Simulation summary

- orthorhombic CaSi6N8 in Imm2, #44: mBJ hole mass (harmonic mean over directions) 1.832 m_e
- orthorhombic magnesium germanium nitride in Pna2_1, #33: PBEsol hole mass (harmonic mean over directions) 0.566 m_e
- hexagonal ordered InGa0.5Al0.5O3 in P-6m2, #187, -1.6% uniaxial strain along [0001]: SCAN (remark: doubtful) hole mass (harmonic mean over directions) 1.868 m_e
- cubic ordered Sc0.75In0.25N in Pm-3m, #221, -2.4% biaxial strain in the (001) plane, other dimensions held: WC (remark: doubtful: the gap is so narrow that the bands may be inverted) hole mass (harmonic mean over directions) 0.513 m_e
- Sn2SSe3 in P-3m1, at 1 GPa: PBE+D3 (remark: doubtful: the k-points may have missed a band edge, or a crossing of bands) hole mass (harmonic mean over directions) 0.574 m_e
- monoclinic ZrSi7C8 in Pm, #6: GFN1-xTB (tight binding) hole mass (harmonic mean over directions) 4.085 m_e
- orthorhombic KScSn2O6 in Pmm2, #25, +1.5% biaxial strain in the (010) plane: PBE (remark: doubtful) hole mass (harmonic mean over directions) 3.284 m_e
- CdZnW2O8 in P2, -1% biaxial strain in the (001) plane: PBEsol (remark: doubtful) hole mass (harmonic mean over directions) 1.069 m_e
- LiNbO3-type magnesium metasilicate, -2.4% biaxial strain in the (0001) plane: RPBE hole mass (harmonic mean over directions) 1.732 m_e
- monoclinic ordered CuIn0.5Ga0.5O2 in P2/m, #10, -3% uniaxial strain along [100], other dimensions held: revPBE+D3(BJ) (remark: doubtful) hole mass (harmonic mean over directions) 1.019 m_e
- Sn2Ge2SeTe3 in Cm: AM05 (remark: doubtful) hole mass (harmonic mean over directions) 0.193 m_e
- beta-quartz silicon dioxide, +3% biaxial strain in the (0001) plane, other dimensions held: optB88-vdW (remark: doubtful) hole mass (harmonic mean over directions) 2.622 m_e
- trigonal K3As5O9 in P31m, #157: BLYP hole mass (harmonic mean over directions) 2.048 m_e
- cubic ordered Ba0.5Sr0.5TiO3 in Fm-3m, #225: PBE (remark: doubtful) hole mass (harmonic mean over directions) 1.163 m_e
- monoclinic ordered Sc0.125Ga0.375Al0.5N in Cm, #8: r2SCAN (remark: doubtful) hole mass (harmonic mean over directions) 1.424 m_e
- rhombohedral LaCo3B4O12 in R32, #155, +3% biaxial strain in the (0001) plane: LDA+U hole mass (harmonic mean over directions) 2.196 m_e, energy relative to the unstrained cell 21.60 meV/atom, mean in-plane stress, positive in tension 13.05 GPa